Computed values

trigonal NbW4Mo [P3m1, No. 156]
functional: HSE06
electronic DOS in a window of about ±0.4 eV centered on the Fermi energy: 0.345 states/eV per atom

tetragonal PtZn8 [I4/mmm, No. 139]
functional: HSE06
electronic DOS in a window of about ±0.4 eV centered on the Fermi energy: 0.226 states/eV per atom